The band of the wag of SiH2 bonded to Cl and O (mixed with the scissor of SiH2 bonded to Cl and O; one mode per cell) at the reacting site after the step O-H* + SiH2Cl2 → O-SiH2Cl* + HCl on hydroxylated (0001) surface of α-Al2O3 at a bridging OH coverage of 15.3 nm⁻² (1.4 nm² cell) was studied in DFT-PBEsol (remark: not checked against measurements; the product may have lower forms; rough, from few k-points), where its integrated IR absorption intensity per cell, summed over both in-plane polarisations equals 230 km/mol.
Se-site-doped 2H-MoSe2 (P63/mmc) with an atomic ratio O/(Se + O) of 2.08% (6.7×10²⁰ cm⁻³) (bulk layered crystal, periodic array of neutral dopants, at the undoped r2SCAN+rVV10 lattice, no spin-orbit coupling) was studied in LAK on r2SCAN+rVV10 geometries (remark: not checked against measurements), where its free-carrier-to-dopant ratio n_free/N_dop (carriers in host bands) equals 0.00.
gaseous Zn2(C17H32N3)2(Et)2 in the saturated vapor over solid Zn2(C17H32N3)2(Et)2 (C17H32N3 has SMILES CCN(CC)C(=NC1CCCCC1)[N-]C1CCCCC1) (molecular crystal, space group P-1) was studied in r2SCAN-D4//rev-vdW-DF2 (remark: the same calculation in rev-vdW-DF2 missed its lab check on differences between like compounds; melting and decomposition are ignored; this method overstates metal-organics' vapor pressures, on average over tenfold; a very soft mode may overstate the entropy and pressure), where its y_i at T_sat(1 Torr) equals 0.022.
Within DD-r2SCAN, a calcium–hydrogen defect pair (Ca_{Ga}–H_{i}) in β-Ga2O3 (space group C2/m, no. 12) (on the Ga site with 6 O neighbours at a mean 2.00 Å, net spin 1 μB at charge +1 and 0 μB at charge 0) (remark: the host also self-traps holes; such values missed their lab check) is found to have a vertical valence-band-to-defect transition energy, initial charge +1 of 2.72 eV.
Within PBEsol on r2SCAN geometries, zirconium diffusing by the vacancy mechanism in MoP (space group P-6m2, no. 187) (on Mo's site, paired with a vacancy of Mo, rich limits set by the pure elements or spontaneous vacancies, ignoring other compounds) (remark: the same calculation in r2SCAN missed its lab check; a structure wasn't relaxed in its final electronic state; diffusion in real samples may be far faster) is found to have a Q with thermal equilibrium vacancies (Mo-rich limit) of 6.52 eV and a Q with thermal equilibrium vacancies (P-rich limit) of 5.00 eV.
inward diffusion of O at the Si-terminated tetragonal WSi2(112) surface (the most weakly bound atom of an adsorbed layer of 4.8 O atoms/nm² (4 per cell), with the others left on the surface, from its most stable site up to 2.15 Å deep to that 2.15 to 4.3 Å deep) was studied in rev-vdW-DF2 + harmonic transition-state theory (remark: not checked against measurements; a lower route may have been missed), where its rate constant at 200 °C expressed as log₁₀(k/s⁻¹) equals -12.4, its rate constant at 300 °C expressed as log₁₀(k/s⁻¹) equals -8.0 and its rate constant at 400 °C expressed as log₁₀(k/s⁻¹) equals -4.9.
Within transition-state theory on HSE06-D3(BJ)//r2SCAN+rVV10 with a ωB97M-V cluster correction, the etch step (*N)2(*NH)Si(OH) + H2O(g) + NH3(g) → (*N)(*NH)Si(OH)2 + *NH + NH3(g) (H2O breaking the Si-N back bond (to *N), with NH3 as the proton's relay) on β-Si3N4(0001) with a mixed termination of 6.0 NH2 nm⁻² and 6.0 NH nm⁻² (1.50 nm² cell) (remark: r2SCAN+rVV10 missed its lab check on barriers; this method's largest rise lies between other states) is found to have a log10 of the elementary-step rate constant in s⁻¹ from the adsorbed state at T = 25 °C of -27.6, a log10 of the elementary-step rate constant in s⁻¹ from the adsorbed state at T = 250 °C of -10.8 and a log10 of the elementary-step rate constant in s⁻¹ from the adsorbed state at T = 600 °C of -1.9.
Within harmonic transition-state theory on rev-vdW-DF2, SiHCl* → SiCl* + H* on Rh(100) (remark: this method missed its lab check on barriers; the saddle is mainly another motion than the bond's breaking) is found to have a log10 of the forward rate constant in s⁻¹ at 200 °C of 9.4, a log10 of the forward rate constant in s⁻¹ at 300 °C of 9.9, a log10 of the forward rate constant in s⁻¹ at 400 °C of 10.3 and a log10 of the site-normalized backward rate constant in s⁻¹ at unit coverages, 300 °C of -1.3.
Within LAK on r2SCAN+rVV10 geometries, 2H-MoSe2 (P63/mmc) with C on 2.08% of the Se sites (6.7×10²⁰ cm⁻³) (bulk layered crystal, periodic array of neutral dopants, at the undoped r2SCAN+rVV10 lattice, no spin-orbit coupling) (remark: not checked against measurements) is found to have a doping-induced shift of the lowest VBM-derived level of -0.136 eV, a weight of the lowest split VBM level in the spectral function of 80 %, a doping-induced shift of the second-lowest VBM-derived level of 0.637 eV and a spectral weight carried by the second-lowest component of the split valence band maximum of 14 %.
Within DFT-r2SCAN, lithium diffusing by the vacancy mechanism in TiSi (space group Pnma, no. 62) (on Si's site, paired with a vacancy of Si, axes b < c < a, rich limits set by the pure elements or spontaneous vacancies, ignoring other compounds) (remark: this method missed its lab check; diffusion in real samples may be far faster) is found to have a Q with thermal equilibrium vacancies (Ti-rich limit) of 3.71 eV and a Q with thermal equilibrium vacancies (Si-rich limit) of 5.32 eV.
A Zn atom (bonded to 3 O and 1 H; to 5 O without the defect; 1.67 Å from the defect) at an O vacancy holding one H (charge -1; as H on metal; the missing O was bonded to 1 In, 2 Ga and 1 Zn; nearest metals Ga at 1.7 Å, Zn at 2.1 Å, In at 2.3 Å, Ga at 2.6 Å and Ga at 3.4 Å) in amorphous In-Ga-Zn-O (In:Ga:Zn = 1:4:1) was studied in DFT-r2SCAN (remark: such values missed their lab check; a learned potential made the glass; metals trap two of the electrons, and in HSE06 such forms are almost never as stable as charge +1; includes a lasting rearrangement of the glass), where its C_Q (e²qQ/h) of ⁶⁷Zn equals 25.5 MHz and its quadrupolar asymmetry equals 0.86.
Within PBEsol on r2SCAN+rVV10 geometries, a freestanding ZrO2 membrane with (001) faces and 6 cation layers, derived from the polar oIII polymorph (Pca2_1) (polar axis c, 1×2 cell, with 2 × (OH⁻ added on the positive face and H⁺ added on the negative face), doped with 2 Gd for Zr and 1 O vacancy per 53 Å² cell, dopants in the middle layers) (remark: not checked against measurements; the doped film is only metastable; includes a rearrangement of a face) is found to have an E_sol (from bixbyite Gd2O3, releasing m-ZrO2) of -0.153 eV per Gd.
A calcium–hydrogen defect pair (Ca_{Zr}–H_{i}) in baddeleyite (ZrO2) (in its lowest form at each charge) was studied in DFT-r2SCAN (remark: not checked against measurements), where its lowest principal value of the defect elastic dipole, q = -1, Fermi energy at the valence-band maximum (expansion positive) equals 5.5 eV, its intermediate principal value of the elastic dipole tensor (positive = expansive) for charge state -1, Fermi level at the VBM equals 7.1 eV and its P_1 in the -1 charge state for E_F = E_v (elastic dipole principal values ordered P_1 ≥ P_2 ≥ P_3, positive for dilatation of the crystal) equals 15.6 eV.
An O atom (bonded to 2 In and 1 Ga; 2.68 Å from the defect) at interstitial H (charge -1; as H on metal; nearest metals Ga at 1.6 Å, Zn at 1.8 Å, In at 2.5 Å, Zn at 2.7 Å and Ga at 3.1 Å) in amorphous In-Ga-Zn-O (In:Ga:Zn = 4:1:1) was studied in HSE06 on r2SCAN geometries (remark: such values missed their lab check; a learned potential made the glass; usually not the lowest form at this charge; includes a lasting rearrangement of the glass), where its NQCC C_Q for ¹⁷O equals 5.98 MHz.
Within HSE06 ΔSCF on r2SCAN+rVV10 geometries, a Zr atom (in C13H17O4Zr; bonded to O and 6 C, and to O of the surface) of the adsorbed product of the step O-Zr(MeCp)2(OMe)* + O3 → O-Zr(MeCp)(OMe)(MeCpO3)* (earlier: Zr(MeCp)2Me(OMe) binds at O-H and loses Me as CH4) on (101)-oriented α-cristobalite SiO2 with a single-silanol surface concentration of 4.9 × 10¹⁴ cm⁻² (coverage 0.61 per nm²) (remark: its lab check passed, but had no case like this; its calibration, in a metal, may not carry over; the product may have lower forms; less sure for a transition metal in a compound) is found to have a BE(Zr 3d5/2) relative to E_vac of the surface prior to adsorption (single-line experimental calibration) of 187.12 eV.
a Ti vacancy in a stack of amorphous Ta2O5 between TiN(001) electrodes with 5.2 more O per nm² (in the electrode's outer plane at interface 1, at a site bonded to 5 N + 1 O, 8.6×10¹³ per cm²) was studied in DFT-r2SCAN (remark: one site in one model), where its distance between the closest O and N atoms across the vacancy equals 2.95 Å.
Within DFT-r2SCAN, an O atom (bonded to 2 In and 2 Zn; 3.35 Å from the defect) at an O vacancy (charge 0; the missing O was bonded to 2 In and 2 Zn; nearest metals In at 1.5 Å, Zn at 1.9 Å, Zn at 2.4 Å, In at 2.5 Å and Zn at 2.9 Å) in amorphous In-Zn-O with In:Zn = 1:2 (remark: such values missed their lab check; a learned potential made the glass; includes a lasting rearrangement of the glass) is found to have a NQCC C_Q for ¹⁷O of -1.68 MHz and a quadrupolar asymmetry of 0.34.
Within LAK on r2SCAN geometries, an In atom (with a share of the trapped electrons; neighbours O at 2.11, 2.22 and 2.25 Å; nearest metal In at 2.92 Å; 2.64 Å from the defect) at interstitial H (charge -1; as a hydroxyl; nearest metals Ga at 2.3 Å, Ga at 2.5 Å, In at 2.6 Å, In at 3.1 Å and In at 3.2 Å) in amorphous In-Ga-Zn oxide (In:Ga:Zn = 3:2:1) (remark: such values missed their lab check, which had only other elements; a learned potential made the glass; metals trap two of the electrons, and in HSE06 such forms are almost never as stable as charge +1; includes a lasting rearrangement of the glass) is found to have a ¹¹⁵In NMR quadrupolar coupling parameter C_Q of -353 MHz and a quadrupolar asymmetry of 0.29.
Within r2SCAN-D4//ωB97X-D3(BJ), the gas-phase dissociation La(OH)(OiPr)2 → La(OiPr)2 + OH (remark: not checked against measurements) is found to have a 0 K bond dissociation energy of 4.94 eV.
Within DFT-r2SCAN, an interstitial chromium atom in ordered PbZr0.5Ti0.5O3 (space group R3m, no. 160) is found to have a Q_Bader(Cr), q = +1 of 1.31 e.
Within PBEsol on rescaled r2SCAN geometries, an interstitial boron atom in Ti2CN (space group I4_1/amd, no. 141) (most stable site, B next to 1 N and 2 C and 1 Ti, B taken from α-rhombohedral B) (remark: not checked against measurements) is found to have an energy of solution ΔE_sol (ZPE not included) of 3.29 eV.
Within r2SCAN with semicore states, a Ga atom (bonded to 5 O at 1.88 to 2.02 Å) in amorphous Ga-Zn oxide (Ga:Zn = 1:1) (defect-free, quenched sample 3) (remark: such values missed their lab check; a learned potential made the glass) is found to have a C_Q(⁷¹Ga) of -25.3 MHz.
A nitrogen–vacancy defect pair (N_{O}–V_{In}) in InGaZnO4 (space group P2/m, no. 10) (Ga and Zn ordered in rows, charge +1, C1 symmetry, local vibrational mode: the 2nd highest of 3 found about its light atoms, an asymmetric O-N-O stretch) was studied in DFT-r2SCAN (remark: its lab check passed, but had no case like this; the defect has a further local mode, which wasn't calculated), where its mode frequency (harmonic) equals 811 cm⁻¹ and its harmonic frequency ω with nitrogen-15 substituted for the defect's nitrogen-14 atom equals 796 cm⁻¹.
Those unreacted Si-H bonds that were held in place (3 per cell) around the step Si-H* + HfCl4 → Si-HfCl3* + HCl on dimerized 2×1 (100) surface of Si0.5Ge0.5 with one hydrogen atom chemisorbed on each dimer atom (1.2 nm² cell) was studied in finite-field PBEsol (remark: not checked against measurements; one random arrangement of the alloy; each bond is taken as a local mode), where its ΣI_IR of their stretches (before the step, E ∥ surface normal) equals 39 km/mol.